{"formula": "Y4Hf6Ga2N5", "sg": "C2/m", "xc": "GGA-PBEsol", "E_f [eV per atom]": -1.31}
{"formula": "monoclinic AsTe2", "sg": "No. 5", "xc": "r²SCAN+rVV10", "E_f [eV per atom]": 0.04}
{"formula": "tetragonal CuBe2GaTe4", "sg": "No. 82", "xc": "HSE", "E_f [eV per atom]": -0.45}
{"formula": "rhombohedral ScSiS3", "sg": "No. 148", "xc": "r²SCAN+rVV10", "E_f [eV per atom]": -1.41}
{"formula": "tetragonal NbCuSi", "sg": "No. 129", "xc": "r²SCAN", "E_f [eV per atom]": -0.53}
{"formula": "Ti6Hg2PbC3", "sg": "P63/mmc", "xc": "r²SCAN", "E_f [eV per atom]": -0.68}
{"formula": "monoclinic FeNi6Pt2", "sg": "No. 12", "xc": "r²SCAN", "E_f [eV per atom]": -0.12}
{"formula": "V6CN", "sg": "C2", "xc": "r²SCAN", "E_f [eV per atom]": -0.58}
{"formula": "cubic MnFeCoSi", "sg": "No. 216", "xc": "r²SCAN", "E_f [eV per atom]": -0.31}
{"formula": "hexagonal CsScZr2N4", "sg": "No. 194", "xc": "r²SCAN+rVV10", "E_f [eV per atom]": -1.69}
{"formula": "rhombohedral Ca3MgSb3", "sg": "No. 161", "xc": "r²SCAN", "E_f [eV per atom]": -0.96}
{"formula": "oxyapatite (Ca10O(PO4)6)", "xc": "r²SCAN", "E_f [eV per atom]": -3.14}